Simulation summary

* tetragonal Pt2Bi (space group P4/nmm): DFT (PBE) formation energy per atom -0.12 eV/atom
* orthorhombic cobalt tetraphosphide (space group Immm): DFT (PBE) formation energy per atom 0.07 eV/atom
* monoclinic PrFe4P6 (space group C2/c): DFT (PBE) formation energy per atom -0.43 eV/atom
* hexagonal Ga3N2Sb (space group P63mc): SevenNet-l3i5 (machine-learned potential) formation energy per atom -0.09 eV/atom
* trigonal Sr2HfSnS6 (space group P-3m1): DFT (PBE) (remark: doubtful: it includes the strain energy of another functional's geometry) formation energy per atom -1.29 eV/atom
* PbSiCSn (space group P3m1): vdW-DF-C09 (remark: doubtful: it includes the strain energy of another functional's geometry) formation energy per atom 0.41 eV/atom
* orthorhombic calcium orthostannate (space group Pbam): DFT (PBE) formation energy per atom -2.49 eV/atom
* orthorhombic RbLuTi2O6 (space group Amm2): r2SCAN meta-GGA formation energy per atom -3.20 eV/atom